formula; space group; theory; theoretical minimum direct energy gap [eV]
Rb2SnI2Cl2; I4/mmm; DFT-HSE06; 1.90
AcAlN2; P3121; r2SCAN+rVV10; 2.81
beta-Li3N; P63/mmc; DFT-r2SCAN; 2.76
Cu2ZrGeS4; Cm; DFT-r2SCAN; 0.42
BiTiO3Cl; C2/m; DFT-HSE06; 4.07
Sr5Ni3Al2O14; C2; DFT-r2SCAN; 1.13
K2Mg2Te3; I-4m2; DFT-HSE06; 2.56
CsAs4O6I; P6/mmm; DFT-HSE06; 4.20